Calculated properties

Crystal, Symmetry, Theory, Remark, Alloy formation energy referenced to the P63/mmc phases of sodium and lithium [meV atom⁻¹]
orthorhombic Na₂Li, Cmcm, DFT-LDA, doubtful: it includes the strain energy of another functional's geometry, 38.40